PtNb3N (space group Pmmm, orthorhombic) by r²SCAN => mass density 10.91 g/cc, mean nearest-neighbour distance 2.282 Å, lattice constant a 2.965 Å, lattice constant b 4.252 Å, lattice parameter c 5.889 Å, average distance from the Nb site to its 2 nearest neighbors 2.117 Å